According to r²SCAN+rVV10, a Cl atom (bonded to 3 Mo of the surface) of the adsorbed product of the step HfCl4 → HfCl3* + Cl* on pristine molybdenum (110) substrate (0.89 nm⁻² coverage) (remark: the product may have lower forms) has a shortest adsorbate–surface Cl–Mo distance of 2.51 angstrom, a longest adsorbate–surface Cl–Mo bond of 2.56 angstrom and a height along the surface normal, measured from the adsorbate-free slab's topmost heavy atom of 1.9 angstrom.